Computed values

Compound	Case	Method	Remark	E(+1/0) − E_V in bixbyite In2O3 [eV]
C_O + H near the a-Al2O3/bixbyite-In2O3(001) interface	at a depth of 6.2 Å from interface 1 in bixbyite In2O3	HSE06	one site in one model; one charge is only metastable; this method missed its lab check	2.65